compound & symmetry & system & method & remark & result \\
\hline
AlMeCl2 adsorbed on bare TiN(100) & - & adsorbed as the whole molecule, 0.86 per square nanometre & vdW-DF2 & - & shortest Al-N bond length between adsorbate and surface 1.92 Å \\
Ir(111)-(2×2) with 0.25 ML of O in fcc sites & - & intact adsorbed HfI4, adsorption density 0.98 nm⁻² & r²SCAN on r²SCAN+rVV10 geometries & partly dissociated, with a bond stretched by over 18%; at best metastable, as a reacted form is lower; a bond of the surface opens & work function Φ of the adsorbate/substrate system 5.48 eV \\
beta-silicon nitride & - & nitrogen self-interstitial (N_i), charge 0, spin 1/2, about Cs symmetry, nucleus: N with 1 N at 1.31 Å and 2 Si at 1.68 to 1.83 Å, part of the defect and with the most spin & HSE06 & - & p contribution to the site's PAW-sphere spin magnetisation 0.292 electrons \\
gas-phase dissociative electron attachment e⁻ + Mo(NtBu)F → Mo(NtBu)⁻ + F & - & - & B2GP-PLYP-D3(BJ)//ωB97X-D3(BJ) & not checked against measurements; spin-contaminated & thermochemical threshold Eth(0 K) 5.62 eV \\
iridium monosilicide & No. 62 & random distribution of Si on the Ir sublattice, 24% of Ir sites, equivalent to 12.0 per 100 total lattice sites & PBEsol & a cell changed shape, which a film might not allow & N(EF) 0.22 states/(eV atom) \\
amorphous SiO2 with 4.1 Si-CH3 groups/nm² & - & surface Si atom (bonded to 2 O and C, and to C of the adsorbate; 1.8 Å below the adsorbate-free surface's top heavy atom) beside reacted GaMe3 (split into C2H6Ga (on O) and CH3 (on Si)), adsorption density 0.69 nm⁻² & r²SCAN+rVV10 & one small patch, and a learned potential made the glass; other products may be lower & length of the shortest silicon–oxygen bond 1.64 Å; longest Si–O bond 1.66 Å; d_Si-C 1.86 Å; length of the Si-C bond to the adsorbed species 1.86 Å \\
gaseous Hf(NCO)2 & - & name: bis(isocyanato)hafnium & binary-encounter-Bethe (BEB) theory on Hartree-Fock orbitals with an ωB97M-V threshold & not checked against measurements; Hartree-Fock's electronic state may differ from DFT's & total electron impact ionisation cross-section at 50 eV 11.4 Å²; total electron impact ionisation cross-section at 70 eV 12.4 Å²; total electron impact ionisation cross-section at 100 eV 12.4 Å²; total electron impact ionisation cross-section at 200 eV 10.2 Å²; total electron impact ionisation cross-section at 500 eV 6.26 Å²; total electron impact ionisation cross-section at 1000 eV 3.87 Å² \\
clean ruthenium (0001) surface & - & reaction EtSH → C2H5S* + H* (EtSH = ethanethiol), surface cell area 1.01 nm², p = 10 Pa & transition-state theory on optB88-vdW//r²SCAN+rVV10 & r2SCAN+rVV10 missed its lab check on sticking probabilities & log10[k(250 °C)/s⁻¹] for the adsorbed precursor state reacting 10.7 \\
gallium nitride & - & gallium vacancy defect (VGa), total magnetic moment 2 μB for q = -1 and 1 μB for q = -2 & r2SCAN & such values missed their lab check & luminescence band width at 0 K for capture of an electron by the defect with charge -1 0.31 eV; full width at half maximum of the emission band at 0 K for hole capture at charge -2 0.30 eV \\
amorphous In-Ga-Zn oxide (In:Ga:Zn = 5:1:3) & - & O atom (neighbours Zn at 1.84 Å (which has 3 O), Zn at 2.01 Å (5 O), In at 2.18 Å (6 O), In at 2.22 Å (6 O); 3.13 Å from the defect) at an O vacancy (charge +2; the missing O was bonded to 1 Ga and 2 Zn; nearest metals Zn at 2.4 Å, Zn at 2.5 Å, Ga at 2.7 Å, In at 2.9 Å and Ga at 3.4 Å), 1 eV broadening, energy scale calibrated to ZnO's measured peak & r²SCAN with a full core hole & such values missed their lab check; a learned potential made the glass & O K-edge onset energy (σ = 0.25 Mb) 531.19 eV; intensity-weighted mean energy of the O K-edge absorption (528–548 eV) 538.53 eV; O K-edge NEXAFS peak position (1st of 3) 534.5 eV; photon energy of O K-edge absorption peak 2 of 3 538.6 eV; hν at O K-edge XAS peak 3 of 3 540.5 eV \\
rutile germania & No. 136 & migration of the hydrogen interstitial, path: the lowest for long-range travel along one line, charge +1 & PBEsol & not checked against measurements & activation energy for migration 0.58 eV; ΔVm (> 0 if the migration barrier rises under compression) -0.1 Å³; ∂Em/∂ε_biax in the (001) plane, tensile strain positive -8 meV/%; lower limit over orientations of the slope of hopping barrier versus tensile strain, uniaxial loading along [100] -14 meV/%; highest change in migration barrier per unit tensile strain over all orientations, uniaxial stress along [100] 10 meV/% \\
amorphous InGaZnO4 of low density (4.75 g/cm³) & - & In atom (with a share of the trapped electrons; neighbours O at 2.10, 2.14 and 2.21 Å; nearest metal Zn at 2.63 Å; 4.96 Å from the defect) at interstitial H (charge -1; as a hydroxyl; nearest metals Zn at 2.4 Å, In at 2.7 Å, Ga at 3.0 Å, Zn at 3.4 Å and Zn at 4.0 Å) & LAK ΔSCF on r²SCAN geometries & not checked against measurements; a learned potential made the glass; metals trap two of the electrons, and in HSE06 such forms are almost never as stable as charge +1; includes a lasting rearrangement of the glass; without the cell's charged background, about 0.2 eV higher per unit of positive charge & In 3d core-level shift (CLS) from the mean In binding energy in the pristine film -0.53 eV \\
Si(100)-(2×1), with one OH and one H on each dimer, and every OH on the same side of the row & - & C atom (in CH3; bonded to 3 H, and to Si of the surface) of reacted AlMe3 (split into C2H7AlO (with OH from the slab, on O) and CH3 (on Si)), coverage 0.85 per nm² & r²SCAN ΔSCF on r²SCAN+rVV10 geometries & not checked against measurements; other products may be lower & ΔEB(C 1s) relative to gaseous Me3Al (reference C bound to 3 H and Al) -1.10 eV; C 1s core-level shift in the initial-state approximation, referenced to C bonded to 3 H and Al in gaseous Al(CH3)3 0.84 eV; final-state (screening) part of the C 1s shift (relative to C bonded to 3 H and Al in gaseous AlMe3) -1.94 eV \\
(N2)_i in a-InZnO (In:Zn = 5:1) & - & charge 0, as an N2 molecule, with N bonded to no metal, and N bonded to In at 2.56 Å & r2SCAN & a learned potential made the glass & N–N bond length 1.096 Å; harmonic frequency of the defect's highest localized mode with the host clamped 2354 1/cm; mean Bader charge on those nitrogen atoms -0.07 e \\
AlBr2* on Mo(110) & - & - & rev-vdW-DF2 & some starts fell apart, so it may be short-lived & minimum adsorbate–surface Al–Mo distance 2.64 Å; minimum adsorbate–surface Br–Mo distance 2.92 Å; Al–Br bond length in the adsorbate 2.39 Å \\
L12 VIr3 & - & r2SCAN-relaxed structure & LAK + Boltzmann transport with a constant mean free path & the same calculation in r2SCAN missed its lab check & effective carrier density derived from the magnitude of the averaged Hall coefficient at 295 K 33.0 ×10²² cm⁻³; μH/λ at 295 K (mean free path λ in nm) 0.170 cm²/Vs \\
non-crystalline Al2O3 with 7.2 surface OH groups per square nanometer & - & MoCl5 adsorbed on a full inhibitor layer of aniline (bound by aniline + OH* → C6H6N* + H2O; 4.5 per nm²), 1.11 nm² supercell & transition-state theory on r²SCAN+rVV10 & not checked against measurements; one patch of a glass that a learned potential made; the slab has a lower form; with estimated vibrations & Arrhenius activation energy of molecular desorption at 400 °C 0.50 eV; log10 of the prefactor of molecular desorption in s⁻¹ at 400 °C 16.5; log10 of the first-order rate constant for molecular desorption in s⁻¹ at 250 °C 11.7; log10 of the first-order rate constant for molecular desorption in s⁻¹ at 400 °C 12.8 \\
rutile-structured TiO2 with 2 lanthanum substituted for titanium and 1 missing oxygen atom per 12 formula units & - & lowest-energy arrangement identified, zero stress, space group P1, ideal rutile cell setting with a ≤ b & r²SCAN+rVV10 & not checked against measurements; the rutile cell is probably only metastable; the rutile cell is partly reconstructed; the rutile cell can't hold a distortion that may lower it; an anion lies between two sites, so this means little; undoped rutile TiO2 comes out much too soft; includes local shifts around the defects & mean Ti polar displacement ⟨ua⟩ 0.110 Å; site-averaged Ti polar displacement δb 0.158 Å; polar displacement parallel to c averaged over titanium sites 0.071 Å \\
bare Cu(111) vs. amorphous Si3N4, NH2 and NH densities 4.3 and 4.3 nm⁻² & - & initial uptake of HfCl4 after the inhibitor pivalic acid (100 Pa; a layer with a one-molecule gap in each cell wherever it stays), p_precursor = 10 Pa & transition-state theory on rev-vdW-DF2//r²SCAN+rVV10 (no better than guessing on published processes) & this method missed its lab check on sticking probabilities; first steps on ideal surfaces, not a film's selectivity; one patch of a glass that a learned potential made; the slab has a lower form; this approach missed its lab check on selectivity; uptake on Cu(111) is rough; uptake on Si3N4 is rough & log10 of the Cu(111)/Si3N4 uptake rate ratio at 150 °C 14.6; log10 of the Cu(111)/Si3N4 uptake rate ratio at 250 °C 12.2 \\
In-Ga-Zn oxide (amorphous, 4:1:1 metal atomic ratio) & - & In atom (bonded to 5 O; to 6 O without the defect; 3.84 Å from the defect) at an O vacancy holding one H (charge -1; as H on metal; the missing O was bonded to 2 In and 2 Ga; nearest metals Ga at 1.8 Å, Ga at 2.2 Å, In at 2.3 Å, In at 2.3 Å and Ga at 3.4 Å) & r2SCAN & not checked against measurements; a learned potential made the glass; the structure isn't a minimum in HSE06; it may ionize in a larger cell; metals trap two of the electrons, and in HSE06 such forms are almost never as stable as charge +1; without the cell's charged background, about 0.2 eV higher per unit of positive charge; with the core hole its sign may differ & initial-state contribution to the In 1s binding energy shift from the average over In atoms in the defect-free film 0.36 eV; initial-state contribution to the In 1s binding energy shift, referenced to the same atom with no defect present 0.44 eV \\
gaseous SiEt3 & - & name: triethylsilicon & PBE0-D3(BJ)//ωB97X-D3(BJ) & this method's mean absolute error is over its lab check's limit & electron affinity (adiabatic) 0.85 eV \\
niobium & No. 229 & aluminum diffusing by the vacancy mechanism, substitutional on the Nb site, paired with V_Nb & optB86b-vdW on r²SCAN geometries & the same calculation in r2SCAN missed its lab check on differences between solutes & diffusion activation energy at the equilibrium vacancy concentration 3.25 eV; Q at fixed vacancy concentration 0.45 eV \\
aluminum nitride & No. 186 & cleavage fracture on a (10-10) plane decorated with As_N substitutional defects, wurtzite phase, As areal density 1.62 nm⁻², i.e. 1 per 4 in-plane primitive cells, no net charge, cleavage between atomic layers separated by 1.79 Å, mixed Al/N termination on each side & r2SCAN & - & unrelaxed E_sep (opening δ = 0.25 Å) 0.539 J/m²; unrelaxed E_sep (opening δ = 0.45 Å) 1.327 J/m²; unrelaxed E_sep (opening δ = 0.65 Å) 2.139 J/m²; unrelaxed E_sep (opening δ = 0.9 Å) 3.032 J/m²; unrelaxed E_sep (opening δ = 1.4 Å) 4.246 J/m²; unrelaxed E_sep (opening δ = 2.2 Å) 5.055 J/m² \\
reactant complex of the gas-phase abstraction Pt(MeCp)(CH3)3 + OH → Pt(cyclo[C(CH2)CHCHCHCH])(CH3)3 + H2O & - & doublet state & ωB97X-D3(BJ) & - & carbon–hydrogen distance for the bond that the reaction cleaves 1.10 Å; Mayer bond order (MBO) of the C–H bond cleaved during the reaction 0.96; d(O–H) for the bond formed by the reaction 2.74 Å; Mayer bond order of the O–H bond formed in the reaction 0.00 \\